Calculated properties

Within HSE06 ΔSCF on r²SCAN+rVV10 geometries, an O atom (in C2H6AlO3; bonded to H and O; donating an H bond to O) of the adsorbed product of the step O-AlMe2* + O3 → O-AlMe(CH2-OOOH)* (earlier: AlMe3 monomer binds at O-H and loses Me as CH4) on α-cristobalite SiO2(101) surface with 4.9 single silanol groups per nm² (coverage 0.61 × 10¹⁴ cm⁻²) (remark: its lab check passed, but had no case like this; the product may have lower forms; less sure, as electrons probably drifted into a level that the hole pulls down) is found to have a BE(O 1s) relative to E_vac of the surface prior to adsorption (single-line experimental calibration) of 539.16 eV and an O 1s BE shift from the substrate signal of 1.21 eV.